Calculated properties

Formula & Case & Method & DOS within ~0.4 eV of EF [states/eV per atom] \\
\hline
AlB2-type ScB2 & Ga dopant on a Sc site, doped with 25% gallium & DFT (LDA) & 0.302 \\